First-principles data

LAK on r²SCAN geometries run on amorphous InGaZnO4 of low density (5.24 g/cm³), H atom (neighbours Zn at 1.60 Å (which has 3 O), Zn at 1.73 Å (4 O); nearest O at 2.53 and 2.55 Å) at interstitial H (charge -1; as H on metal; nearest metals Zn at 1.6 Å, Zn at 1.7 Å, Ga at 2.7 Å, Zn at 3.1 Å and In at 3.1 Å) (remark: such values missed their lab check, which had only other elements; a learned potential made the glass; usually not the lowest form at this charge) finished: electric quadrupole coupling constant C_Q of the ²H nucleus = 0.089 MHz, asymmetry parameter of the nuclear quadrupole interaction = 0.03